Simulation summary

| crystal | space group | system | method | VBM depth below vacuum [eV] |
|---|---|---|---|---|
| (110)-oriented Mg1 P4 Si2 Sr1 surface | I$\bar{4}$ | terminated by P over SrSi, from the bulk band edges | HSE06 hybrid DFT | 4.2 |